Computed values

LDA run on cubic ZrRu2Sn (Fm-3m) finished: enthalpy of formation = -0.59 eV per atom
LDA run on MgBeGe2P4 (I-4) (remark: doubtful: it includes the strain energy of another functional's geometry) finished: enthalpy of formation = -0.25 eV per atom
LAK run on tetragonal Ni4Rh5Zn (P4/mmm) (remark: doubtful: it includes the strain energy of another functional's geometry) finished: enthalpy of formation = 0.08 eV per atom
GGA-PBEsol run on orthorhombic Li3AgI4 (Amm2) finished: enthalpy of formation = -1.12 eV per atom
GGA-PBEsol run on Ba5In (P4/mmm) finished: enthalpy of formation = -0.14 eV per atom
HSE run on orthorhombic Cd3SnS2Se2 (Pmm2) (remark: doubtful: it includes the strain energy of another functional's geometry) finished: enthalpy of formation = -0.53 eV per atom
GGA-PBEsol run on Ni2SnCuIn2 (P3m1) finished: enthalpy of formation = 0.04 eV per atom
GGA-PBEsol run on tetragonal MnPdGa2 (P4/mmm) (remark: not the ground state) finished: enthalpy of formation = -0.37 eV per atom
rMS-RPBEl run on monoclinic Fe2Pd4SeS3 (Cm) (remark: doubtful: it includes the strain energy of another functional's geometry) finished: enthalpy of formation = -0.17 eV per atom
GGA-PBEsol run on tetragonal Sr2Pt4AgBi3 (P-4m2) finished: enthalpy of formation = -0.47 eV per atom
WC run on rhombohedral Sc4RhNi2Zn (R-3m) (remark: doubtful: it includes the strain energy of another functional's geometry) finished: enthalpy of formation = -0.61 eV per atom
r²SCAN run on tetragonal HfGeN2O (I4mm) finished: enthalpy of formation = -1.35 eV per atom
vdW-DF-cx run on orthorhombic MoWIr2Co4 (Amm2) (remark: doubtful: it includes the strain energy of another functional's geometry) finished: enthalpy of formation = -0.18 eV per atom
MS-B86bl run on cubic Ba4Co (Pm-3m) finished: enthalpy of formation = 0.31 eV per atom
LDA run on trigonal Mo3S4Te2 (P3m1) (remark: doubtful: it includes the strain energy of another functional's geometry) finished: enthalpy of formation = -0.72 eV per atom
PET-OMat-S (machine-learned potential) run on Na3GaTe4 (I-42m) (remark: doubtful: it relaxed to a cell whose proportions differ from the given one's by over 8%) finished: enthalpy of formation = -0.42 eV per atom
GGA-PBEsol run on rhombohedral NiCu6 (R-3m) finished: enthalpy of formation = 0.04 eV per atom
MACE-MPA-0 (machine-learned potential) run on tetragonal U2RhCd8 (P4/mmm) finished: enthalpy of formation = 0.19 eV per atom
rVV10 run on AsSbSeTe2 (R3m) finished: enthalpy of formation = -0.08 eV per atom
HSE run on monoclinic Li3NbO4 (lithium orthoniobate) (P2/c) finished: enthalpy of formation = -2.55 eV per atom
OFR2 run on orthorhombic Pd5Sn (Pmmn) finished: enthalpy of formation = -0.35 eV per atom
r²SCAN run on ZnGeAs2 (R3m) (remark: doubtful) finished: enthalpy of formation = -0.16 eV per atom; vs measured: ZnGeAs2 (I-42d): formation enthalpy = -73.2 kJ/mol
MS2 run on hexagonal NaNbS2 (P-6m2) finished: enthalpy of formation = -1.34 eV per atom
HSE06+D3(BJ) run on trigonal Sn3S3Se2Te (P3m1) (remark: doubtful: it includes the strain energy of another functional's geometry) finished: enthalpy of formation = -0.42 eV per atom